Formula  Symmetry  System  Theory  Result
Ca3Mn2O7  I4/mmm  -  r2SCAN+U  energy above hull (E_hull) 24 meV atom⁻¹; mass per unit volume 4.29 g cm⁻³
cubic perovskite CsHgF3  Pm-3m  -  r2SCAN shifted to the HSE06 gap  long-wavelength index of refraction 1.67; electronic part of the relative permittivity (εel) 2.78; refractive index at 589 nm 1.69; threshold energy for direct absorption of 1 per micrometer 4.86 eV; calculated absorption onset relative to the band gap 2.43 eV; threshold energy for direct absorption of 10 per micrometer 5.35 eV
LaRh3BP  Cmcm  -  DFT-r2SCAN  abs. cross section per particle volume (small sphere in water, 400–700 nm) 13 μm²/μm³; abs. cross section per particle volume (small sphere in water, 700–1350 nm) 4.9 μm²/μm³
Hf6CrSn2  P-62m  -  DFT-r2SCAN  D(EF) with spin-orbit interaction 0.65 per eV per atom
NaSr2IrO6  P21/c  -  DFT-r2SCAN  hole eff. mass (b direction) 6.2 mₑ; hole effective mass at 6° from the a* axis 8.4 mₑ; effective hole mass along a direction tilted 6° from the c axis 11 mₑ
Ag2Sc2GeO6  C2/m  -  DFT-r2SCAN  closest Ge–O contact distance 1.86 Å; closest Sc–O contact distance 2.07 Å; closest Ag–O contact distance 2.09 Å
Ca2CoSbO6  P21/c  -  r2SCAN+U  ΔHf -2.30 eV per atom
CsIO4 (caesium periodate)  Pnma  -  DFT-HSE06  calculated minimum direct energy gap 4.65 eV; calculated electronic band gap Eg with SOC included 4.66 eV; calculated direct band gap with SOC 4.66 eV
V5Mo4Re  P4/mmm  -  DFT-r2SCAN  cell volume per atom 14.2 A^3/atom
Pt2In2Ga  Immm  -  DFT-r2SCAN  Ga 4s electron count per atom (filled states) 1.2; occupied Ga 4s band centre relative to EF -7.13 eV; Ga 4p electron count per atom (filled states) 2.0; occupied Ga 4p band centre relative to EF -4.93 eV
LaCuGaAl  R3m  -  DFT-r2SCAN  average QTAIM atomic volume of La 25.1 Å³; average QTAIM atomic volume of Cu 21.1 Å³; average QTAIM atomic volume of Ga 22.1 Å³; average QTAIM atomic volume of Al 16.3 Å³
Sc6Rh5Sn  Immm  -  DFT-r2SCAN  position of the reflectivity dip 490 nm; reflectivity at the dip wavelength 30 %
VNi5  Cmmm  -  DFT-r2SCAN  bulk elastic modulus 231 GPa
marsturite (NaCaMn3Si5O14(OH))  -  -  DFT-HSE06  maximum absolute local magnetic moment on Mn (atomic-sphere integration) 4.29 μB
Y2PtSi3  Fmmm  -  DFT-r2SCAN  ΔHf -1.09 eV per atom
K2Na2LiReO6  C2/m  -  DFT-r2SCAN  energy above hull (E_hull) 59 meV atom⁻¹; energy of cohesion 4.39 eV per atom; mass per unit volume 4.32 g cm⁻³; formation energy per atom including spin-orbit coupling -1.879 eV per atom
Ca2IrAgC  P4/mmm  -  DFT-r2SCAN  average QTAIM atomic volume of Ca 13.7 Å³; average QTAIM atomic volume of Ir 28.2 Å³; average QTAIM atomic volume of Ag 31.8 Å³; average QTAIM atomic volume of C 13.4 Å³
KLiBeF4  P63  -  DFT-r2SCAN  average QTAIM atomic volume of K 19.7 Å³; average QTAIM atomic volume of Li 2.9 Å³; average QTAIM atomic volume of Be 1.3 Å³; average QTAIM atomic volume of F 16.4 Å³
Sb2TeSe2  R-3m  antimony-121 Mössbauer spectra  r2SCAN+rVV10  Sb Mössbauer isomer shift with respect to InSb -6.76 mm/s; Sb quadrupole coupling constant 0.00 mm/s; EFG Vzz (Sb) -0.008 ×10²¹ V/m²; Sb quadrupolar asymmetry parameter ηQ 0.00
SrScPuO6  P-31c  -  DFT-r2SCAN  electron effective mass m* 21.00 mₑ
Ba2AlBiAs  P21/m  -  r2SCAN+rVV10  Bi quadrupolar coupling constant CQ (absolute value) 356 MHz; highest pure quadrupole resonance frequency of bismuth 58.1 MHz; EFG Vzz (As) -8.47 ×10²¹ V/m²; As quadrupolar asymmetry parameter ηQ 0.87; As quadrupolar coupling constant CQ (absolute value) 63.7 MHz; highest pure quadrupole resonance frequency of arsenic 35.7 MHz
Hg2Mo2TeO9  P21/c  -  r2SCAN shifted to the HSE06 gap  long-wavelength index of refraction 2.33; electronic part of the relative permittivity (εel) 5.45; refractive index at 589 nm 2.47; Δn (long-wavelength limit) 0.142; optical anisotropy Δn (589 nm) 0.190; reciprocal dispersive power 12
Ca2MnRh2  Immm  -  DFT-r2SCAN  Mn 3d electron count per atom (filled states) 5.5; occupied Mn 3d band centre relative to EF -3.15 eV; Rh 4d electron count per atom (filled states) 8.8; occupied Rh 4d band centre relative to EF -1.99 eV
K2CeSbSe4  P2/m  -  r2SCAN+rVV10 shifted to the HSE06 gap  long-wavelength index of refraction 2.48; electronic part of the relative permittivity (εel) 6.14; refractive index at 589 nm 2.66; Δn (long-wavelength limit) 0.239; optical anisotropy Δn (589 nm) 0.348; threshold energy for direct absorption of 1 per micrometer 3.15 eV